Calculated properties

Crystal & Space group & Theory & Result \\
\hline
CuHfPSi & P4/nmm & GGA-PBEsol & C33 231.4 GPa; C44 100.3 GPa; ν$_{H}$ 0.238; longitudinal sound speed in the polycrystalline material 5.806 km/s; transverse wave speed c$_{T}$ in a polycrystalline solid 3.406 km/s; Debye temperature derived from elastic moduli 460.5 K \\
Mg3Y2Lu & P4/mmm & HSE06 & C33 61.86 GPa; C44 48.08 GPa; ν$_{H}$ 0.239 \\
CdIn$_{2}$Ti$_{2}$Zr & I4/mmm & GGA-PBEsol & C33 157.0 GPa; C44 84.44 GPa; ν$_{H}$ 0.276; longitudinal sound speed in the polycrystalline material 4.870 km/s; transverse wave speed c$_{T}$ in a polycrystalline solid 2.709 km/s; Debye temperature derived from elastic moduli 335.6 K \\
CoGe$_{2}$Si$_{2}$Zr & R3m & GGA-PBEsol & C33 291.8 GPa; C44 106.0 GPa; intraband plasma frequency ω$_{p}$ (isotropic average) 3.857 eV; basal-plane Drude plasma energy ħω_p 3.604 eV; Drude plasma energy ħω_p along the c axis 4.319 eV; ρ$_{0λ}$ averaged over transport directions 19.54 10⁻¹⁶ Ω m² \\
KCO$_{3}$ (potassium peroxodicarbonate) & R$\bar{3}$c & GGA-PBEsol & C33 17.00 GPa; C44 7.81 GPa; ν$_{H}$ 0.357; longitudinal sound speed in the polycrystalline material 3.650 km/s; transverse wave speed c$_{T}$ in a polycrystalline solid 1.719 km/s; Debye temperature derived from elastic moduli 221.8 K \\
BaPtTe & P$\bar{6}$m2 & GGA-PBEsol & C33 76.51 GPa; C44 28.05 GPa; ν$_{H}$ 0.315; longitudinal sound speed in the polycrystalline material 3.351 km/s; transverse wave speed c$_{T}$ in a polycrystalline solid 1.740 km/s; Debye temperature derived from elastic moduli 190.8 K \\
Zr4InO2Se & P-6m2 & GGA-PBEsol & C33 223.6 GPa; C44 76.40 GPa; ν$_{H}$ 0.322; longitudinal sound speed in the polycrystalline material 5.312 km/s; transverse wave speed c$_{T}$ in a polycrystalline solid 2.721 km/s; Debye temperature derived from elastic moduli 357.6 K \\
TiMoPd & P4/nmm & GGA-PBEsol & C33 268.7 GPa; C44 88.14 GPa; ν$_{H}$ 0.316; longitudinal sound speed in the polycrystalline material 5.827 km/s; transverse wave speed c$_{T}$ in a polycrystalline solid 3.020 km/s; Debye temperature derived from elastic moduli 407.1 K \\
CaCu2Al3 & P6/mmm & GGA-PBEsol & C33 200.8 GPa; C44 70.08 GPa; intraband plasma frequency ω$_{p}$ (isotropic average) 5.454 eV; basal-plane Drude plasma energy ħω_p 5.432 eV; Drude plasma energy ħω_p along the c axis 5.496 eV; ρ$_{0λ}$ averaged over transport directions 14.45 10⁻¹⁶ Ω m² \\
GaAl2Sb3 & P3m1 & GGA-PBEsol & C33 103.3 GPa; C44 26.09 GPa; ν$_{H}$ 0.266; empirically estimated Vickers hardness 4.453 GPa; longitudinal sound speed in the polycrystalline material 4.458 km/s; transverse wave speed c$_{T}$ in a polycrystalline solid 2.518 km/s \\
Na2CdSnSe4 & I-4 & GGA-PBEsol & C33 20.08 GPa; C44 11.60 GPa; Γ-point frequency of the computational cell's topmost phonon branch 232.1 cm^-1; ν$_{H}$ 0.379; longitudinal sound speed in the polycrystalline material 2.761 km/s; transverse wave speed c$_{T}$ in a polycrystalline solid 1.218 km/s \\
Mo$_{5}$VW$_{2}$ & I4/mmm & GGA-PBEsol & C33 490.3 GPa; C44 103.9 GPa; ν$_{H}$ 0.306; longitudinal sound speed in the polycrystalline material 6.030 km/s; transverse wave speed c$_{T}$ in a polycrystalline solid 3.189 km/s; Debye temperature derived from elastic moduli 429.2 K \\